formula, system, functional, remark, result
vacuum-separated Hf0.5Zr0.5O2 (101) slab containing 2 cation planes and constructed from the tetragonal structure (space group P42/nmc), "indexed on a 3.6 × 3.6 × 5.2 Å cell, Hf and Zr in alternate planes, in-plane lattice relaxed, with areas as cut, bare", r2SCAN+rVV10, "not checked against measurements; the film left that phase as it relaxed, and what it became depends on the search", "distance between cation planes 1 and 2, counting inward from the surface (average of top and bottom faces) 3.058 Å"
a free-standing (11-20) film of 14 cation layers cut from wurtzite (P63mc) ZnO, bare, r2SCAN+rVV10, not checked against measurements, "distance between cation planes 1 and 2, counting inward from the surface (average of top and bottom faces) 1.335 Å; distance between cation planes 2 and 3, counting inward from the surface (average of top and bottom faces) 1.686 Å; distance between cation planes 3 and 4, counting inward from the surface (average of top and bottom faces) 1.585 Å; distance between cation planes 4 and 5, counting inward from the surface (average of top and bottom faces) 1.625 Å; distance between cation planes 5 and 6, counting inward from the surface (average of top and bottom faces) 1.607 Å; distance between cation planes 6 and 7, counting inward from the surface (average of top and bottom faces) 1.617 Å"
"freestanding (111)-oriented film of cubic ZrO2 (P-43m, 3 cation layers thick)", "bare slab, symmetry preserved", r2SCAN+rVV10, not checked against measurements; keeps its phase only while its symmetry is held, "out-of-plane distance between metal-ion layers 1 and 2, numbered from the termination with the higher vacuum level 2.900 Å; out-of-plane distance between metal-ion layers 2 and 3, numbered from the termination with the higher vacuum level 2.902 Å"
Pca2_1 HfO2 (111) slab in vacuum (3 cation layers), "c as the polar axis, uptake of 4 H2O per surface plus transfer of 1 H⁺ from the positive to the negative surface, cell area 45 Å²", r2SCAN+rVV10, not checked against measurements, separation of cation layers 1 and 2 (layer 1 at the face with positive polarization charge) 2.941 Å; separation of cation layers 2 and 3 (layer 1 at the face with positive polarization charge) 2.929 Å
"8-cation-layer CeO2(110) slab (fluorite, Fm-3m) in vacuum", "1 O per face in a 42 Å² surface unit cell, each replaced with 2 Cl", r2SCAN+rVV10, not checked against measurements, "distance between cation planes 1 and 2, counting inward from the surface (average of top and bottom faces) 1.845 Å; distance between cation planes 2 and 3, counting inward from the surface (average of top and bottom faces) 1.944 Å; distance between cation planes 3 and 4, counting inward from the surface (average of top and bottom faces) 1.911 Å; distance between cation planes 4 and 5, counting inward from the surface (average of top and bottom faces) 1.925 Å"
"brookite TiO2(100) (Pbca, free-standing slab, 6 cation layers)", "orientation given for a 9.2 × 5.4 × 5.1 Å bulk cell, excess oxygen bound as peroxide, 1 O per 28 Å² cell on each surface", r2SCAN+rVV10, not checked against measurements, "distance between cation planes 1 and 2, counting inward from the surface (average of top and bottom faces) 2.284 Å; distance between cation planes 2 and 3, counting inward from the surface (average of top and bottom faces) 2.224 Å; distance between cation planes 3 and 4, counting inward from the surface (average of top and bottom faces) 2.340 Å"
freestanding MgO thin film with (210) surfaces and 5 cation layers derived from the Fm-3m rocksalt structure, no adsorbates, r2SCAN+rVV10, not checked against measurements, "distance between cation planes 1 and 2, counting inward from the surface (average of top and bottom faces) 0.901 Å; distance between cation planes 2 and 3, counting inward from the surface (average of top and bottom faces) 0.895 Å"
6-cation-layer free-standing (10-10) slab of hexagonal wurtzite AlN (P63mc), 4 adsorbed H2O per face in a 2×1 cell (31 Å²), r2SCAN+rVV10, not checked against measurements, "distance between cation planes 1 and 2, counting inward from the surface (average of top and bottom faces) 3.475 Å; distance between cation planes 2 and 3, counting inward from the surface (average of top and bottom faces) 2.682 Å; distance between cation planes 3 and 4, counting inward from the surface (average of top and bottom faces) 2.686 Å"